Calculated properties

Formula	Case	Theory	Remark	ΔBE(Br 3d5/2) vs. Br bonded to Si in SiBr₄(g) [eV]
HfO₂ (amorphous, 6.7 surface OH per nm²)	Br atom (bonded to Si, and to Hf of the surface) of intact adsorbed SiBr4, surface concentration Γ = 0.84 nm⁻²	PBEsol ΔSCF on r2SCAN+rVV10 geometries	not checked against measurements; one small patch, and a learned potential made the glass; at best metastable, as a reacted form is lower	-3.31